Computed values

transition-state theory on ωB97M-V//r2SCAN+rVV10 run on methylated amorphous SiO2 (a model of SiOCH), with 2.8 Si-CH3 and 1.4 OH per nm², reaction Co(CO)3(NO) → Co(CO)2(NO)* + CO, 1.45 nm² cell, gas at 10 Pa (remark: r2SCAN+rVV10 missed its lab check on sticking probabilities; its electronic state is in doubt; one patch of a glass that a learned potential made; the slab may have a lower form) finished: log10 of the net turnover frequency in s⁻¹ at 150 °C, neglecting competing reactions = -9.3, log10 of the net turnover frequency in s⁻¹ at 250 °C, neglecting competing reactions = -7.4, log10 of the net turnover frequency in s⁻¹ at 350 °C, neglecting competing reactions = -6.1, log10 of the net turnover frequency in s⁻¹ at 450 °C, neglecting competing reactions = -5.2